DFT results

## KCoHfS3 (P21/m)
DFT (r2SCAN) results
magnetization M: 0.0 Bohr magnetons per atom

## Mg2Co6C (Fm-3m)
DFT (r2SCAN) results
magnetization M: 0.8 Bohr magnetons per atom

## Sc3FeAu2 (P4/mmm)
DFT (r2SCAN) results
magnetization M: 0.0 Bohr magnetons per atom

## Fe4Pt (I4/m)
DFT (r2SCAN) results
magnetization M: 2.4 Bohr magnetons per atom

## Co2Pd9Au (P4/mmm)
DFT (r2SCAN) results
magnetization M: 0.6 Bohr magnetons per atom

## Cs4Fe2S5 (P-1)
r²SCAN+rVV10 results
magnetization M: 0.0 Bohr magnetons per atom

## CaLa4Ru (P21/m)
DFT (r2SCAN) results
magnetization M: 0.0 Bohr magnetons per atom

## Y2MgIrO6 (R3)
DFT (r2SCAN) results
magnetization M: 0.0 Bohr magnetons per atom